Computed values

Compound, Space group, Case, Functional, Remark, Result
HfO2/SiO2 (IL)/Si(001), -, O atom (bonded to 3 Hf at 2.03 to 2.16 Å; 2.5 Å from the defect's centre; 3.4 Å into the amorphous HfO2 from the SiO2/HfO2 interface nearest the channel's upper face) at an O vacancy (charge 0; 2.7 Å into the amorphous HfO2 from the SiO2/HfO2 interface nearest the channel's upper face) in a stack, PBEsol ΔSCF on HSE06 geometries, atoms' shifts narrowly missed their lab check; one small model of the interface; a final state kept from drawing electrons into an empty level; includes this model's interface dipole, core-level O 1s binding-energy shift (relative to the mean line inside the amorphous SiO2 on the channel's upper face without the defect) -1.51 eV; initial-state part of the O 1s shift (relative to the mean line inside the amorphous SiO2 on the channel's upper face without the defect) -0.20 eV; final-state (screening) part of the O 1s shift (relative to the mean line inside the amorphous SiO2 on the channel's upper face without the defect) -1.31 eV
monoclinic HfO2, "P21/c, No. 14", "S_O–Sc_Hf complex, charge +3, on the O site with 3 Hf at 2.04 to 2.14 Å, atom: O with 1 S at 1.64 Å, 2 Hf at 2.15 to 2.32 Å and 1 Sc at 2.39 Å, 1.6 Å from the defect", r²SCAN ΔSCF, such values missed their lab check, core-level O 1s binding-energy shift (relative to the same site in the perfect crystal) 2.52 eV; core-level O 1s binding-energy shift (relative to the mean over O's sites in the perfect crystal) 2.27 eV; initial-state part of the O 1s shift (relative to the same site in the perfect crystal) 2.52 eV; final-state (screening) part of the O 1s shift (relative to the same site in the perfect crystal) 0.00 eV
amorphous In-Ga-Zn-O (In:Ga:Zn = 4:2:3), -, O atom (of those within 4 Å) whose 1s level changes most at an O vacancy holding two H (charge 0), HSE06 ΔSCF on r²SCAN geometries, not checked against measurements; a learned potential made the glass, "core-level O 1s binding-energy shift (relative to its element's mean in the defect-free film, mean over 6 sites) -0.46 eV; core-level O 1s binding-energy shift (relative to its element's mean in the defect-free film, lowest of 6 sites) -0.74 eV; core-level O 1s binding-energy shift (relative to its element's mean in the defect-free film, highest of 6 sites) 0.04 eV; scatter (1σ) of the core-level O 1s binding-energy shift (over 6 sites) 0.31 eV"
CH3-functionalized α-cristobalite SiO2(101) with 4.9 Si–CH3 sites/nm², -, "O atom (in O4Ru; bonded to Ru, and to C of the surface) of reacted RuO4 (turned into CH3O4Ru (with CH3 from the slab, on Si)), coverage 0.61 per nm²", PBEsol ΔSCF on r²SCAN+rVV10 geometries, "not checked against measurements; other products may be lower; less sure, as electrons probably drifted into a level that the hole pulls down", core-level O 1s binding-energy shift (relative to O bonded to Ru in gaseous RuO4) -1.67 eV
amorphous Al2O3 on β-Ga2O3(-201), -, O atom (bonded to 3 Al at 1.74 to 1.90 Å; 2.6 Å from the defect's centre; 4.7 Å into the amorphous Al2O3 from the other interface) at an O vacancy (charge +2; 5.4 Å into the amorphous Al2O3 from the interface) in a stack, r²SCAN ΔSCF on HSE06 geometries, atoms' shifts narrowly missed their lab check; one small model of the interface; the glass has partly ordered; includes a wider rearrangement of the stack; atoms move off their sites, core-level O 1s binding-energy shift (relative to the same atom without the defect) 0.68 eV
monoclinic ZrO2, "P21/c, No. 14", "Ta_Zr–V_O complex, charge -1, on the O site with 4 Zr at 2.15 to 2.27 Å, atom: O with 1 Ta at 2.01 Å and 2 Zr at 2.05 to 2.10 Å, 2.0 Å from the defect", PBEsol ΔSCF on r²SCAN geometries, such values missed their lab check, core-level O 1s binding-energy shift (relative to the same site in the perfect crystal) 0.19 eV; core-level O 1s binding-energy shift (relative to the mean over O's sites in the perfect crystal) -0.03 eV
MgO, Fm-3m, "Al on Mg's site next to Na on Mg's site, charge 0, atom: O with 1 Al at 1.94 Å, 4 Mg at 2.02 to 2.27 Å and 1 Na at 2.22 Å, 1.9 Å from the defect", PBEsol ΔSCF on r²SCAN geometries, such values missed their lab check, core-level O 1s binding-energy shift (relative to the perfect crystal) 0.01 eV
hydroxylated hexagonal La2O3(0001) (10.0 OH/nm²), -, "surface O atom (bonded to H and 2 La, and to Hf of the adsorbate; level with the adsorbate-free surface's top heavy atom) beside the adsorbed product of the step O-Hf(NMe2)3* + H2O → O-Hf(NMe2)2(OH)* + HNMe2 (earlier: Hf(NMe2)4 binds at O-H and loses NMe2 as HNMe2), coverage 0.83 per nm²", r²SCAN ΔSCF on r²SCAN+rVV10 geometries, "its lab check passed, but had no case like this; one of several forms of this termination; the surface is metastable, as it has a lower form; the substrate's O line converged slowly; the product may have lower forms; a little less sure, as it converged slowly", core-level O 1s binding-energy shift (relative to the substrate's own line) 2.74 eV; final-state (screening) part of the O 1s shift (relative to the substrate's own line) 1.38 eV
SiO2 on Si(110), -, O atom (bonded to 2 Si at 1.62 to 1.64 Å with an angle of 135°; 3.7 Å from the defect's centre; 0.2 Å into the amorphous SiO2 from the interface) at interstitial H (charge +1; 1.7 Å into the Si from the interface) in a stack, HSE06 ΔSCF, atoms' shifts narrowly missed their lab check; one small model of the interface, core-level O 1s binding-energy shift (relative to the mean line inside the amorphous SiO2 without the defect) -0.46 eV
amorphous Ga-Zn mixed oxide with a molar Ga-to-Zn ratio of 1:5, -, "O atom (of a hydroxyl; neighbours Zn at 2.01 Å (which has 4 O), Zn at 2.01 Å (4 O), Zn at 2.04 Å (4 O); H at 0.977 Å; 0.98 Å from the defect) at interstitial H (charge +1; as a hydroxyl; nearest metals Zn at 2.4 Å, Zn at 2.5 Å, Zn at 2.6 Å, Zn at 2.6 Å and Ga at 2.8 Å)", LAK ΔSCF on r²SCAN geometries, "a learned potential made the glass; without the cell's charged background, about 0.2 eV higher per unit of positive charge", core-level O 1s binding-energy shift (relative to its element's mean in the defect-free film) 1.67 eV
amorphous ZrO2 on an amorphous Al2O3 substrate, -, O atom (bonded to 3 Al at 1.75 to 1.96 Å; 4.3 Å from the defect's centre; 4.7 Å into the amorphous Al2O3 from the interface) at an O vacancy (charge +2; 3.0 Å into the amorphous Al2O3 from the interface) in a stack, PBEsol ΔSCF on HSE06 geometries, atoms' shifts narrowly missed their lab check; one small model of the interface; includes a wider rearrangement of the stack; includes this model's interface dipole, core-level O 1s binding-energy shift (relative to the mean line inside the amorphous ZrO2 without the defect) 1.31 eV; initial-state part of the O 1s shift (relative to the mean line inside the amorphous ZrO2 without the defect) 0.23 eV; final-state (screening) part of the O 1s shift (relative to the mean line inside the amorphous ZrO2 without the defect) 1.08 eV
amorphous In-Ga-Zn-O (In:Ga:Zn = 1:4:1), -, "O atom (neighbours Ga at 1.86 Å (which has 4 O), Ga at 1.90 Å (4 O), Ga at 2.03 Å (5 O); 2.52 Å from the defect) at an O vacancy (charge +2; the missing O was bonded to 1 In and 2 Ga; nearest metals Ga at 2.6 Å, In at 2.6 Å, Ga at 2.8 Å, Ga at 3.0 Å and Ga at 3.2 Å)", LAK ΔSCF on r²SCAN geometries, "not checked against measurements; a learned potential made the glass; without the cell's charged background, about 0.2 eV higher per unit of positive charge", core-level O 1s binding-energy shift (relative to its element's mean in the defect-free film) 0.58 eV
amorphous In-Zn mixed oxide with a molar In-to-Zn ratio of 1:1, -, O atom (of those within 4 Å) whose 1s level changes most at an O vacancy (charge 0), HSE06 ΔSCF on r²SCAN geometries, not checked against measurements; a learned potential made the glass; some sites may ionize in a larger cell; some sites aren't minima in HSE06; some sites include a lasting rearrangement of the glass, "core-level O 1s binding-energy shift (relative to its element's mean in the defect-free film, mean over 25 sites) -0.05 eV; core-level O 1s binding-energy shift (relative to its element's mean in the defect-free film, lowest of 25 sites) -0.54 eV; core-level O 1s binding-energy shift (relative to its element's mean in the defect-free film, highest of 25 sites) 0.70 eV; scatter (1σ) of the core-level O 1s binding-energy shift (over 25 sites) 0.29 eV; core-level O 1s binding-energy shift (relative to its element's mean in the defect-free film, mean over the 10 sites where it's bonded to 2 In and 2 Zn) -0.04 eV; core-level O 1s binding-energy shift (relative to its element's mean in the defect-free film, mean over the 3 sites where it's bonded to 3 In and 1 Zn) 0.03 eV"
Si(001) with an overlayer of HfO2, -, O atom (bonded to 2 Hf at 1.94 to 1.97 Å with an angle of 136°; 2.4 Å from the defect's centre; 7.0 Å into the amorphous HfO2 from the interface) at an O vacancy (charge 0; 5.3 Å into the amorphous HfO2 from the interface) in a stack, r²SCAN ΔSCF on HSE06 geometries, atoms' shifts narrowly missed their lab check; one small model of the interface, core-level O 1s binding-energy shift (relative to the mean line inside the amorphous HfO2 without the defect) -0.83 eV
Ga1 P1, -, "O_P–H_i complex, charge 0, atom: O with 3 Ga at 1.98 to 1.99 Å, part of the defect", HSE06 ΔSCF on r²SCAN geometries, such values missed their lab check; one k-point can split like atoms by about 0.3 eV, core-level O 1s binding-energy shift (relative to O on P's site at charge +1) -0.64 eV
SiO2 on Si3N4, -, added O atom (bonded to 2 Si at 1.61 to 1.63 Å with an angle of 123°; 0.5 Å into the amorphous Si3N4 from the interface) at interstitial O (charge 0; 0.5 Å into the amorphous Si3N4 from the interface) in a stack, r²SCAN ΔSCF on HSE06 geometries, atoms' shifts narrowly missed their lab check; one small model of the interface; includes this model's interface dipole, core-level O 1s binding-energy shift (relative to the mean line inside the amorphous SiO2 without the defect) -0.74 eV
m-HfO2(001) between two TaN(001) contacts, -, O atom (bonded to 1 Al at 1.81 Å and 2 Hf at 1.96 to 2.12 Å; bonded to the added Al; 2.0 Å into the monoclinic HfO2(001) from the electrode's outer plane) at Al on Ta's site (0.3 Å outside the electrode's outer plane) in a stack, LAK ΔSCF on r²SCAN geometries, "atoms' shifts narrowly missed their lab check; one small model of the interface; the stack has a lower, rebuilt form; includes a wider rearrangement of the stack; the shift's zero is unsure by a few tenths of an eV", core-level O 1s binding-energy shift (relative to the mean line 3 to 5.5 Å from the metal in the monoclinic HfO2(001) without the defect) 0.49 eV
a-Si3N4 with 4.3 NH2/nm² and 4.3 NH/nm², -, "O atom (in a molecule with no bond to the surface; bonded to H and C; accepting an H bond from N, donating an H bond to N) of intact adsorbed acetic acid, coverage 0.86 per nm²", r²SCAN ΔSCF on r²SCAN+rVV10 geometries, "not checked against measurements; one small patch, and a learned potential made the glass; the surface is metastable, as it has a lower form", core-level O 1s binding-energy shift (relative to O bonded to H and C in gaseous AcOH) -3.23 eV; initial-state part of the O 1s shift (relative to O bonded to H and C in gaseous AcOH) -1.40 eV; final-state (screening) part of the O 1s shift (relative to O bonded to H and C in gaseous AcOH) -1.83 eV
clean Pt(111) surface, -, "O atom (bonded to Mo, and to Pt of the surface) of intact adsorbed MoO2Cl2, coverage 0.94 per nm²", RPBE ΔSCF on r²SCAN+rVV10 geometries, "not checked against measurements; partly dissociated, with a bond stretched by over 18%", "core-level O 1s binding-energy shift (relative to O bonded to Mo in gaseous MoO2Cl2, after adding the adsorbate-free surface's work function) -2.89 eV"
amorphous In-Zn mixed oxide with a molar In-to-Zn ratio of 1:2, -, "random atom, defect-free", r²SCAN ΔSCF, not checked against measurements; a learned potential made the glass, "core-level O 1s binding-energy shift (relative to its element's mean in the defect-free film, mean over the 6 sites where it's bonded to 3 In and 1 Zn) 0.01 eV; core-level O 1s binding-energy shift (relative to its element's mean in the defect-free film, mean over the 19 sites where it's bonded to 1 In and 3 Zn) 0.06 eV; core-level O 1s binding-energy shift (relative to its element's mean in the defect-free film, mean over the 3 sites where it's bonded to 4 Zn) 0.35 eV; core-level Zn 2p binding-energy shift (relative to its element's mean in the defect-free film, mean over 14 sites) 0.11 eV; core-level Zn 2p binding-energy shift (relative to its element's mean in the defect-free film, lowest of 14 sites) -0.16 eV; core-level Zn 2p binding-energy shift (relative to its element's mean in the defect-free film, highest of 14 sites) 0.66 eV"
"bare, unpassivated (10-10) GaN", -, "O atom (in CHO2; bonded to C, and to Ga of the surface; one of 2 alike) of reacted HCOOH (split into CHO2 (on Ga) and H (on N)), coverage 1.01 per nm²", r²SCAN ΔSCF on r²SCAN+rVV10 geometries, not checked against measurements; other products may be lower, core-level O 1s binding-energy shift (relative to O bonded to C in gaseous HCOOH) -1.17 eV; initial-state part of the O 1s shift (relative to O bonded to C in gaseous HCOOH) 1.09 eV; final-state (screening) part of the O 1s shift (relative to O bonded to C in gaseous HCOOH) -2.26 eV
hydroxylated anatase TiO2(001) surface (4.7 terminal OH/nm²), -, "O atom (bonded to H and O; donating an H bond to O) of intact adsorbed H2O2, coverage 0.78 per nm²", PBEsol ΔSCF on r²SCAN+rVV10 geometries, "not checked against measurements; the real surface's full reconstruction is left out; less sure, as electrons probably drifted into a level that the hole pulls down", core-level O 1s binding-energy shift (relative to O bonded to H and O in gaseous H2O2) -1.74 eV
amorphous In-Ga mixed oxide with a molar In-to-Ga ratio of 1:1, -, "O atom (neighbours Ga at 1.86 Å (which has 4 O), In at 2.09 Å (5 O), In at 2.12 Å (6 O)), defect-free, quenched sample 8", HSE06 ΔSCF on r²SCAN geometries, not checked against measurements; a learned potential made the glass, core-level O 1s binding-energy shift (relative to its element's mean in the defect-free film) 0.03 eV
amorphous HfO2 on an amorphous InGaZn4O7 substrate, -, "O atom (bonded to 2 Zn at 2.04 to 2.12 Å, 1 Hf at 2.06 Å and 1 In at 2.34 Å; 2.3 Å from the defect's centre; 1.0 Å into the amorphous InGaZn4O7 from the interface) at an O vacancy (charge 0; 0.6 Å into the amorphous InGaZn4O7 from the interface) in a stack", HSE06 ΔSCF, atoms' shifts narrowly missed their lab check; one small model of the interface, core-level O 1s binding-energy shift (relative to the same atom without the defect) 0.31 eV
HfO2/SiO2 on strained Si0.5Ge0.5(001) with the in-plane lattice constant of Si, -, O atom (bonded to 3 Hf at 2.08 to 2.16 Å; 4.3 Å into the amorphous HfO2 from the SiO2/HfO2 interface nearest the channel's upper face) in a stack, PBEsol ΔSCF on HSE06 geometries, atoms' shifts narrowly missed their lab check; one small model of the interface; the alloy is an ordered stand-in; a final state kept from drawing electrons into an empty level; includes this model's interface dipole, core-level O 1s binding-energy shift (relative to the mean line inside the amorphous SiO2 on the channel's upper face) -1.63 eV; initial-state part of the O 1s shift (relative to the mean line inside the amorphous SiO2 on the channel's upper face) -0.26 eV; final-state (screening) part of the O 1s shift (relative to the mean line inside the amorphous SiO2 on the channel's upper face) -1.37 eV
amorphous HfO2 on amorphous Al2O3, -, O atom (bonded to 3 Al at 1.79 to 1.89 Å; 7.6 Å from the defect's centre; 2.8 Å into the amorphous Al2O3 from the interface) at interstitial H (charge -1; 2.3 Å into the amorphous HfO2 from the interface) in a stack, PBEsol ΔSCF on HSE06 geometries, atoms' shifts narrowly missed their lab check; one small model of the interface, core-level O 1s binding-energy shift (relative to the same atom without the defect) -0.12 eV; initial-state part of the O 1s shift (relative to the same atom without the defect) -0.11 eV; final-state (screening) part of the O 1s shift (relative to the same atom without the defect) -0.01 eV
amorphous Ga-Zn mixed oxide with a molar Ga-to-Zn ratio of 1:1, -, O atom (of those within 4 Å) whose 1s level changes most at an O vacancy (charge +2), r²SCAN ΔSCF, "not checked against measurements; a learned potential made the glass; without the cell's charged background, about 0.2 eV higher per unit of positive charge; most sites include a lasting rearrangement of the glass", "core-level O 1s binding-energy shift (relative to its element's mean in the defect-free film, mean over 36 sites) 0.43 eV; core-level O 1s binding-energy shift (relative to its element's mean in the defect-free film, lowest of 36 sites) -1.02 eV; core-level O 1s binding-energy shift (relative to its element's mean in the defect-free film, highest of 36 sites) 1.34 eV; core-level O 1s binding-energy shift (relative to its element's mean in the defect-free film, mean over the 12 sites where it's bonded to 2 Ga and 1 Zn) 0.39 eV; core-level O 1s binding-energy shift (relative to its element's mean in the defect-free film, mean over the 3 sites where it's bonded to 2 Ga and 2 Zn) 0.49 eV; core-level O 1s binding-energy shift (relative to its element's mean in the defect-free film, mean over the 5 sites where it's bonded to 3 Ga) 0.91 eV"
amorphous Ga2O3, -, "O atom (neighbours Ga at 1.90 Å (which has 4 O), Ga at 1.94 Å (4 O), Ga at 1.98 Å (5 O); 1.47 Å from the defect) at an O vacancy (charge +2; the missing O was bonded to 4 Ga; nearest metals Ga at 2.1 Å, Ga at 2.1 Å, Ga at 2.3 Å, Ga at 2.4 Å and Ga at 3.1 Å)", HSE06 ΔSCF on r²SCAN geometries, "not checked against measurements; a learned potential made the glass; without the cell's charged background, about 0.2 eV higher per unit of positive charge", core-level O 1s binding-energy shift (relative to its element's mean in the defect-free film) 0.63 eV
amorphous In-Ga-Zn-O (In:Ga:Zn = 2:1:3), -, "O atom (neighbours Ga at 1.81 Å (which has 4 O), Zn at 2.01 Å (4 O), Zn at 2.09 Å (4 O), Zn at 2.13 Å (5 O)), defect-free, quenched sample 5", r²SCAN ΔSCF, not checked against measurements; a learned potential made the glass, core-level O 1s binding-energy shift (relative to its element's mean in the defect-free film) 0.17 eV
amorphous ZrO2 on an amorphous SiO2 substrate, -, O atom (bonded to 3 Zr at 2.00 to 2.24 Å; 3.5 Å from the defect's centre; 4.4 Å into the amorphous ZrO2 from the interface) at interstitial H (charge -1; 3.1 Å into the amorphous ZrO2 from the interface) in a stack, r²SCAN ΔSCF on HSE06 geometries, atoms' shifts narrowly missed their lab check; one small model of the interface, core-level O 1s binding-energy shift (relative to the same atom without the defect) -0.11 eV
orthorhombic-phase Hf0.5Zr0.5O2 with TiN(111) top and bottom electrodes and 5.6 O atoms added per nm², -, "O atom (bonded to 1 Si at 1.65 Å, 1 Zr at 2.11 Å and 1 Hf at 2.12 Å; bonded to the added Si; 3.8 Å into the orthorhombic Hf0.5Zr0.5O2 from the electrode's outer plane that the polarization points away from) at Si on Zr's site (3.2 Å into the orthorhombic Hf0.5Zr0.5O2 from the electrode's outer plane that the polarization points away from) in a stack", LAK ΔSCF on r²SCAN geometries, atoms' shifts narrowly missed their lab check; one small model of the interface; the oxide has a head-to-head domain wall, core-level O 1s binding-energy shift (relative to the same atom without the defect) 1.19 eV
amorphous In-Ga-Zn-O (In:Ga:Zn = 1:3:6), -, "O atom (of a hydroxyl; neighbours Zn at 1.96 Å (which has 5 O), Ga at 2.07 Å (4 O), Zn at 2.09 Å (4 O); H at 0.995 Å; 1.0 Å from the defect) at interstitial H (charge -1; as a hydroxyl; nearest metals Zn at 2.4 Å, In at 2.6 Å, Ga at 2.6 Å, Ga at 2.6 Å and Zn at 2.7 Å)", r²SCAN ΔSCF, "a learned potential made the glass; metals trap two of the electrons, and in HSE06 such forms are almost never as stable as charge +1; without the cell's charged background, about 0.2 eV higher per unit of positive charge", core-level O 1s binding-energy shift (relative to its element's mean in the defect-free film) 0.86 eV